## reaction in which H2O2 in water oxidizes the gallium–phosphorus bond of the GaP model cluster Ga(OH)2(H2O)-PH2, explicit solvation by 2 extra waters, 1 molar etchant, oxidation in more than one elementary step
ωB97M-V/SMD//B3LYP-D4 results
remark: this method missed its lab check; probably too high, as this functional overestimates saddles with a long O-O bond; the metal has fewer neighbors than in many solids, so may react far more easily than its film; the metal may hold too few waters; ωB97M-V's barriers on metals are below measured ones
Gibbs energy barrier at 25 °C (largest rise from the reactants or any minimum reached first): 94.4 kJ/mol
log10 of the Eyring rate per bond in s⁻¹ (25 °C, 1 mol/L of etchant): -3.7

## H3PO4(aq) cleavage of Si-O in Si(CH2CH2CF3)(OH)2-OSiH3, a model cluster for a low-k film or a monolayer of silane, 1 M etchant, 3 more waters treated explicitly, associative channel, distinct from the lowest-lying path found
ωB97M-V/SMD//B3LYP-D4 results
remark: this method missed its lab check
Gibbs energy barrier at 25 °C (largest rise from the reactants or any minimum reached first): 83.9 kJ/mol

## aqueous Ti(OH)3-OTi(OH)3 + F⁻ reaction (Ti–O cleavage, TiO2 cluster model), 2 additional explicit water molecules, 1 M etchant, alternative to the lowest pathway found, incoming group binds to the metal first
PBE0-D3(BJ)/SMD//B3LYP-D4 results
remark: this method missed its lab check; the metal has fewer neighbors than in many solids, so may react far more easily than its film; the metal may hold too few waters; ωB97M-V's barriers on metals are below measured ones; forms with a further bridge, which can be much lower, were left out
Gibbs energy barrier at 25 °C (largest rise from the reactants or any minimum reached first): 46.7 kJ/mol

## the aqueous cleavage of the Si-O bond of SiF3-OSi(OH)3 (a cluster model of SiO2) by HF, 4 further explicit waters, etchant at 1 mol/L, associative path
ωB97M-V/SMD//B3LYP-D4 results
remark: this method missed its lab check
Gibbs energy barrier at 25 °C (largest rise from the reactants or any minimum reached first): 25.5 kJ/mol
log10 of the Eyring rate per bond in s⁻¹ (25 °C, 1 mol/L of etchant): 8.3

## OH⁻ attack on a Ti(OH)3-OTi(OH)3 cluster representing TiO2 with Ti–O bond rupture in aqueous medium, 2 extra explicit H2O, [etchant] = 1 M, hydrolysis pathway
ωB97M-V/C-PCM//B3LYP-D4 results
remark: this method missed its lab check; the metal has fewer neighbors than in many solids, so may react far more easily than its film; the metal may hold too few waters; ωB97M-V's barriers on metals are below measured ones; forms with a further bridge, which can be much lower, were left out
Gibbs energy barrier at 25 °C (largest rise from the reactants or any minimum reached first): 39.9 kJ/mol
log10 of the Eyring rate per bond in s⁻¹ (25 °C, 1 mol/L of etchant): 5.8

## W–O bond-breaking reaction of WO2(OH)-OWO2OH (WO3 cluster model) in water with NH2OH as the O-nucleophile, extra explicit waters: 3, etchant: 1 M, path: new group binds to the metal first
r2SCAN-D4/SMD//B3LYP-D4 results
remark: this method missed its lab check; the metal has fewer neighbors than in many solids, so may react far more easily than its film; the metal may hold too few waters; ωB97M-V's barriers on metals are below measured ones; forms with a further bridge, which can be much lower, were left out
Gibbs energy barrier at 25 °C (largest rise from the reactants or any minimum reached first): 39.4 kJ/mol
log10 of the Eyring rate per bond in s⁻¹ (25 °C, 1 mol/L of etchant): 5.9

## SiF3-CH2SiH3 Si-C bond oxidation by the anion HO2⁻ in aqueous solution, cluster model of SiC or SiCO, explicit solvation by 3 extra waters, 1 molar etchant, oxidation in more than one elementary step
LC-ωPBE-D3(BJ)/SMD//B3LYP-D4 results
remark: this method missed its lab check
Gibbs energy barrier at 25 °C (largest rise from the reactants or any minimum reached first, even off the path): 153.2 kJ/mol
log10 of the Eyring rate per bond in s⁻¹ (25 °C, 1 mol/L of etchant): -14.0

## reaction in which H2O2 in water oxidizes the germanium–silicon bond of the SiGe model cluster GeF3-SiH3, explicit solvation by 3 extra waters, 1 molar etchant, oxidation in more than one elementary step
ωB97M-V/C-PCM//B3LYP-D4 results
remark: this method missed its lab check; ωB97M-V's barriers for Ge and SiGe are far above those from measured etch rates
Gibbs energy barrier at 25 °C (largest rise from the reactants or any minimum reached first, even off the path): 67.4 kJ/mol
log10 of the Eyring rate per bond in s⁻¹ (25 °C, 1 mol/L of etchant): 1.0

## hydrolysis of the Si–O bond of Si(CH3)(OH)2-OSiH3 (a low-k organosilicate cluster model) in aqueous solution, 1 further explicit water, in pure water, an alternative to the lowest path found, associative path
LC-ωPBE-D3(BJ)/SMD//B3LYP-D4 results
remark: this method missed its lab check
Gibbs energy barrier at 25 °C (largest rise from the reactants or any minimum reached first): 129.0 kJ/mol

## the aqueous cleavage of the Si-C bond of Si(OSiH3)(OH)2-CH3 (a cluster model of a low-k organosilicate) by NH2O⁻, 3 further explicit waters, etchant at 1 mol/L, an alternative to the lowest path found, direct path with no adduct
r2SCAN-D4/SMD//B3LYP-D4 results
remark: this method missed its lab check
Gibbs energy barrier at 25 °C (largest rise from the reactants or any minimum reached first): 143.6 kJ/mol

## GaCl2(H2O)–NHGa(OH)2(H2O) + H2O (aqueous Ga–N cleavage, GaN cluster model), +3 explicit H2O, pure H2O, hydrolysis
PBE0-D3(BJ)/SMD//B3LYP-D4 results
remark: this method missed its lab check; the metal has fewer neighbors than in many solids, so may react far more easily than its film; the metal may hold too few waters; ωB97M-V's barriers on metals are below measured ones; forms with a further bridge, which can be much lower, were left out
Gibbs energy barrier at 25 °C (largest rise from the reactants or any minimum reached first): 53.4 kJ/mol
log10 of the Eyring rate per bond in s⁻¹ (25 °C, in pure water): 3.4

## aqueous cleavage of the Si-Si bond of Si(OSiH3)(SiH3)(OH)-SiH3 (a cluster model of silicon with oxygen) by F⁻, associative pathway, 3 additional explicit waters, etchant concentration 1 mol/L
DLPNO-CCSD(T)/CBS//B3LYP-D4 plus ωB97M-V/SMD solvation results
remark: this method missed its lab check
Gibbs energy barrier at 25 °C (largest rise from the reactants or any minimum reached first): 48.6 kJ/mol
log10 of the Eyring rate per bond in s⁻¹ (25 °C, 1 mol/L of etchant): 4.3

## the aqueous oxidation of the Si-H bond of Si(SiH3)3-H (a cluster model of silicon) by HO2⁻, 6 further explicit waters, etchant at 1 mol/L, an alternative to the lowest path found, multistep oxidation
r2SCAN-D4/SMD//B3LYP-D4 results
remark: this method missed its lab check
Gibbs energy barrier at 25 °C (largest rise from the reactants or any minimum reached first): 50.5 kJ/mol

## aqueous cleavage of the Ge-Si bond of Ge(OH)2-Si on an edge of a ten-atom cage cut from silicon and capped with H, as on a (100) face, with Si elsewhere (a cluster model of SiGe) by HF2⁻, associative pathway, 3 additional explicit waters, etchant concentration 1 mol/L
ωB97M-V/C-PCM//B3LYP-D4 results
remark: this method missed its lab check; ωB97M-V's barriers for Ge and SiGe are far above those from measured etch rates
Gibbs energy barrier at 25 °C (largest rise from the reactants or any minimum reached first): 119.3 kJ/mol
log10 of the Eyring rate per bond in s⁻¹ (25 °C, 1 mol/L of etchant): -8.1

## H2O2-mediated Al–O bond scission in the Al2O3 model cluster Al(OH)F(H2O)-OAl(OH)2(H2O) in water without cleavage of the etchant's O–O bond, extra explicit waters: 3, etchant: 1 M, path: new group binds to the metal first
LC-ωPBE-D3(BJ)/SMD//B3LYP-D4 results
remark: this method missed its lab check; the metal has fewer neighbors than in many solids, so may react far more easily than its film; the metal may hold too few waters; ωB97M-V's barriers on metals are below measured ones; forms with a further bridge, which can be much lower, were left out
Gibbs energy barrier at 25 °C (largest rise from the reactants or any minimum reached first): 49.9 kJ/mol
log10 of the Eyring rate per bond in s⁻¹ (25 °C, 1 mol/L of etchant): 4.0

## the aqueous cleavage of the Si-O bond of Si(OH)3-OH by OH⁻, 4 further explicit waters, etchant at 1 mol/L, associative path
PBE0-D3(BJ)/SMD//B3LYP-D4 results
remark: this method missed its lab check
Gibbs energy barrier at 25 °C (largest rise from the reactants or any minimum reached first): 54.1 kJ/mol
log10 of the Eyring rate per bond in s⁻¹ (25 °C, 1 mol/L of etchant): 3.3